First-principles data

With DFT (r2SCAN), we obtain for a (010)-oriented surface of orthorhombic Ca6Pd5Ag (space group Cmmm, No. 65) (slab thickness = 22.3 Å) a γ_surf of 0.78 J/m².